Q: What does DFT-r2SCAN give for beryllium cadmium selenide (BeCdSe$_{2}$) (Pna2$_{1}$, #33)?
A: The lattice parameter a is 6.788 Å, the b lattice parameter is 8.030 Å and the lattice parameter c is 6.524 Å.

Task: estimate the DFT-PBEsol result for neutral antisite zirconium on the hafnium sublattice in ZrHfCS (R3m, #160) (supercell size: 28 atoms, reference: pure elements).
Answer: E$_{form}$ -0.05 eV

Q: What does DFT (LDA) give for a neutral Al-on-P antisite (site 3 of 4) in In7AlP4As4 (Pm) (32-atom cell)?
A: The calculated ε(lowest unoccupied) − ε(highest occupied) is 0.000 eV.

Q: What does SOGGA11 give for a neutral In interstitial in Y4Ni2InSn4 (P-1) (33-atom cell, from the pure elements) (remark: doubtful: it includes the strain energy of another functional's geometry)?
A: The E$_{form}$ is 2.31 eV.

Q: What does DFT-r2SCAN give for intermetallic RuNi$_{2}$Pt$_{3}$ (Amm2, #38)?
A: The D$_{calc}$ is 16.23 g cm⁻³, the mean NN distance is 2.577 Å, the lattice parameter a is 4.385 Å, the b lattice parameter is 2.717 Å, the lattice parameter c is 13.81 Å and the avg. distance from Ni to its 12 NNs is 2.651 Å.

Task: estimate the DFT-r2SCAN result for substitutional calcium on the lanthanum site in intermetallic SrLaAuIn (F-43m, #216) (sublattice concentration 1/8).
Answer: average DOS within approximately ±0.4 eV of the Fermi level 0.637 states/eV per atom

Task: estimate the DFT-HSE06 result for a thin (110)-oriented layer of intermetallic IrCoAl$_{2}$ (thickness of about 10 Å, with substitution of the outermost Al by Ge) (remark: doubtful).
Answer: vacuum work function 4.96 eV

Task: estimate the DFT-r2SCAN result for Ag$_{2}$Au$_{2}$ZrScMg$_{2}$ (P-4m2, #115).
Answer: average DOS within approximately ±0.4 eV of the Fermi level 0.518 states/eV per atom

Q: What does SevenNet-0 (machine-learned potential) give for CoNi4 (I4/m)?
A: The volume per atom is 10.9 Å^3/atom.

Task: estimate the r2SCAN+SOC result for the (100) surface of Hf2Ti2BiSb (I4mm) (5.9 Å film) (remark: doubtful: the cells may differ in a second way, such as a distortion that only some of them made, so their differences needn't come from the stated change).
Answer: vacuum work function 3.89 eV

Task: estimate the PBEsol+DMFT result for chromium rhodium arsenide (CrRhAs) (P-62m, #189) (remark: not the ground state).
Answer: largest paramagnetic-state d-shell local moment at long times 3.850 μ_B and largest instantaneous d-shell magnetic moment 4.019 μ_B

Q: What does HSE12 give for substitutional manganese on the vanadium site in niobium vanadium sulfide (Nb$_{3}$VS$_{6}$) (P6$_{3}$22, #182) (sublattice concentration 1/4)?
A: The total magnetization of the cell is 10.61 μ_B and the largest local magnetic moment (spin contribution) is 4.313 μ_B.

Q: What does DFT-r2SCAN give for a neutral O vacancy (site 2 of 8) in MgCd2Zn5O8 (Pm) (32-atom cell, from the pure elements)?
A: The E$_{form}$ is 4.31 eV.

Task: estimate the r2SCAN+rVV10 result for the (100) face of rubidium potassium magnesium hydride (RbKMgH$_{4}$) (I4mm, #107) (t$_{film}$ = 10.1 Å).
Answer: ionisation energy 3.69 eV

Q: What does DFT-HSE06 give for chromium nickel gallium sulfide (Cr$_{4}$NiGaS$_{8}$) (F-43m, #216) (remark: doubtful)?
A: The largest local magnetic moment (spin contribution) is 3.005 μ_B.

Task: estimate the SOGGA11 result for ScAgSnS4 (Imma).
Answer: direction-averaged hole mass m$_{h}$ (harmonic mean) 0.585 mₑ

Task: estimate the PET-OMAD-S (machine-learned potential) result for the intermetallic YSc$_{4}$ (110) surface (I4/m, #87) (t$_{film}$ = 5.2 Å).
Answer: surface energy 1.30 J/m2

Task: estimate the PBEsol+SOC result for chromium tantalum carbide (CrTaC$_{2}$) (R-3m, #166).
Answer: average DOS within approximately ±0.4 eV of the Fermi level 0.575 states/eV per atom, largest local magnetic moment (spin contribution) 1.704 μ_B and largest magnitude of the atomic orbital moment μ$_{L}$ 0.021 μ_B

Q: What does DFT-r2SCAN give for Co substituting for Cr in a sheet of CrPS3Te (1 in 6)?
A: The total magnetization of the cell is 15 μ_B and the largest local magnetic moment (spin contribution) is 2.990 μ_B.

Q: What does DFT (LDA) give for the neutral nitrogen interstitial in vanadium chromium aluminum boride (VCr$_{2}$AlB$_{4}$) (Pmmm, #47) (supercell size: 32 atoms, reference: pure elements) (remark: doubtful: it includes the strain energy of another functional's geometry)?
A: The E$_{form}$ is -0.74 eV.

Q: What does PET-OMAD-S (machine-learned potential) give for cadmium zinc telluride (Cd$_{4}$ZnTe$_{5}$) (I-4, #82)?
A: The Hill shear modulus is 15.71 GPa, the Hill-averaged Young's modulus is 41.84 GPa, the elastic tensor component C$_{11}$ is 58.64 GPa, the elastic tensor component C$_{12}$ is 30.87 GPa, the elastic tensor component C$_{13}$ is 35.04 GPa and the elastic tensor component C$_{33}$ is 54.19 GPa.

Q: What does HISS give for the (100) face of manganese zirconium tungsten oxide (Mn$_{2}$ZrWO$_{8}$) (Cmmm, #65) (t$_{film}$ = 9.7 Å) (remark: not the ground state; doubtful: it includes the strain energy of another functional's geometry)?
A: The surface energy is 1.62 J/m2.

Q: What does DFT-HSE06 give for substitutional silicon on the aluminum site in intermetallic TaW$_{6}$Al (P4/mmm, #123) (sublattice concentration 1/4) (remark: doubtful: it includes the strain energy of another functional's geometry)?
A: The substitutional energy is 0.08 eV.

Task: estimate the DFT-r2SCAN result for substitutional lanthanum on the hafnium site in hafnium sulfide (Hf$_{2}$S) (P6$_{3}$/mmc, #194) (sublattice concentration 1/16).
Answer: substitutional energy 1.34 eV